First-principles data

- AgInSn in No. 69: r2SCAN, for the best-conducting or the mean polarisation energy of the lowest plasmon for the best-conducting or the mean polarisation 12.15 eV
- NaHg in No. 51, wavelength: 800, thickness: 10: PBEsol, for the best-conducting or the mean polarisation energy of the lowest plasmon for the best-conducting or the mean polarisation 1.96 eV
- K<sub>2</sub>Na<sub>6</sub>Ni<sub>3</sub>Ga<sub>4</sub> in No. 164: r2SCAN+rVV10, for the best-conducting or the mean polarisation energy of the lowest plasmon for the best-conducting or the mean polarisation 5.62 eV
- KPt<sub>6</sub>B<sub>4</sub> in No. 164: r2SCAN, for the best-conducting or the mean polarisation energy of the lowest plasmon for the best-conducting or the mean polarisation 15.72 eV
- Cs<sub>4</sub>MgC<sub>16</sub> in No. 164: r2SCAN, for the best-conducting or the mean polarisation energy of the lowest plasmon for the best-conducting or the mean polarisation 2.60 eV
- ZrNb<sub>3</sub>Sn<sub>2</sub>C<sub>2</sub> in No. 156, wavelength: 450, thickness: 10: PBEsol, for the best-conducting or the mean polarisation energy of the lowest plasmon for the best-conducting or the mean polarisation 17.80 eV
- Li<sub>4</sub>Mg<sub>2</sub>Pd<sub>3</sub>Si<sub>3</sub> in No. 156: r2SCAN, for the best-conducting or the mean polarisation energy of the lowest plasmon for the best-conducting or the mean polarisation 2.43 eV
- LiPd<sub>2</sub>Ga<sub>2</sub> in No. 164, wavelength: 633, thickness: 10: PBE, for the best-conducting or the mean polarisation energy of the lowest plasmon for the best-conducting or the mean polarisation 13.50 eV
- SrPbI in P4/nmm: r2SCAN+rVV10, for the best-conducting or the mean polarisation energy of the lowest plasmon for the best-conducting or the mean polarisation 2.60 eV
- CaPt2B2 in C2/m, wavelength: 633, thickness: 10: PBEsol, for the best-conducting or the mean polarisation energy of the lowest plasmon for the best-conducting or the mean polarisation 1.69 eV
- Os<sub>2</sub>BeSi in No. 225, wavelength: 400, thickness: 10: r2SCAN, for the best-conducting or the mean polarisation energy of the lowest plasmon for the best-conducting or the mean polarisation 2.67 eV
- AgS in Cmcm, wavelength: 633, thickness: 10: PBE, for the best-conducting or the mean polarisation energy of the lowest plasmon for the best-conducting or the mean polarisation 1.68 eV
- CaPtP in No. 194: r2SCAN+rVV10, for the best-conducting or the mean polarisation energy of the lowest plasmon for the best-conducting or the mean polarisation 16.07 eV
- Rb3Au4 in R-3m: r2SCAN+rVV10, for the best-conducting or the mean polarisation energy of the lowest plasmon for the best-conducting or the mean polarisation 1.40 eV
- Zr<sub>3</sub>Se<sub>4</sub> in No. 65: r2SCAN, for the best-conducting or the mean polarisation energy of the lowest plasmon for the best-conducting or the mean polarisation 19.40 eV
- SrGaC3 in P6/mmm: r2SCAN, for the best-conducting or the mean polarisation energy of the lowest plasmon for the best-conducting or the mean polarisation 8.39 eV
- SrPt<sub>2</sub>Al<sub>2</sub> in No. 139: r2SCAN, for the best-conducting or the mean polarisation energy of the lowest plasmon for the best-conducting or the mean polarisation 13.87 eV
- BaTlSn<sub>4</sub> in No. 191: r2SCAN, for the best-conducting or the mean polarisation energy of the lowest plasmon for the best-conducting or the mean polarisation 11.61 eV
- BaPtAs in No. 194: r2SCAN, for the best-conducting or the mean polarisation energy of the lowest plasmon for the best-conducting or the mean polarisation 3.01 eV
- NaCd<sub>3</sub>Sn in No. 139, wavelength: 1550, thickness: 10: r2SCAN, for the best-conducting or the mean polarisation energy of the lowest plasmon for the best-conducting or the mean polarisation 9.34 eV
- AcCdSb in No. 194: r2SCAN, for the best-conducting or the mean polarisation energy of the lowest plasmon for the best-conducting or the mean polarisation 11.59 eV
- Y<sub>2</sub>NiTe<sub>6</sub> in No. 38, wavelength: 633, thickness: 10: PBEsol, for the best-conducting or the mean polarisation energy of the lowest plasmon for the best-conducting or the mean polarisation 16.32 eV
- MgPdAl<sub>2</sub> in No. 63: r2SCAN, for the best-conducting or the mean polarisation energy of the lowest plasmon for the best-conducting or the mean polarisation 16.07 eV
- CsCl-type MgHg, wavelength: 633, thickness: 10: PBE, for the best-conducting or the mean polarisation energy of the lowest plasmon for the best-conducting or the mean polarisation 8.60 eV
- Li8OF3 in R-3m: r2SCAN+rVV10, for the best-conducting or the mean polarisation energy of the lowest plasmon for the best-conducting or the mean polarisation 3.64 eV
- umangite (Cu<sub>3</sub>Se<sub>2</sub>): r2SCAN, for the best-conducting or the mean polarisation (remark: above a zero of ε1 at 0.50 eV that is too damped to count) energy of the lowest plasmon for the best-conducting or the mean polarisation 17.67 eV
- Ag2IrI6 in R-3: r2SCAN+rVV10, for the best-conducting or the mean polarisation energy of the lowest plasmon for the best-conducting or the mean polarisation 17.63 eV
- SrPd2Be2 in I4/mmm, wavelength: 633, thickness: 10: PBEsol, for the best-conducting or the mean polarisation (remark: above a zero of ε1 at 4.91 eV that is too damped to count) energy of the lowest plasmon for the best-conducting or the mean polarisation 12.19 eV
- Sr2Pt in Fm-3m: r2SCAN, for the best-conducting or the mean polarisation energy of the lowest plasmon for the best-conducting or the mean polarisation 2.84 eV
- Cu3AlO2 in P-3m1: r2SCAN, for the best-conducting or the mean polarisation (remark: above a zero of ε1 at 1.53 eV that is too damped to count) energy of the lowest plasmon for the best-conducting or the mean polarisation 20.78 eV
- BaLuPd<sub>2</sub>P<sub>2</sub> in No. 194: r2SCAN, for the best-conducting or the mean polarisation (remark: above a zero of ε1 at 1.49 eV that is too damped to count) energy of the lowest plasmon for the best-conducting or the mean polarisation 12.94 eV
- tetragonal Zr<sub>2</sub>Cu: r2SCAN, for the best-conducting or the mean polarisation (remark: above a zero of ε1 at 0.90 eV that is too damped to count) energy of the lowest plasmon for the best-conducting or the mean polarisation 15.70 eV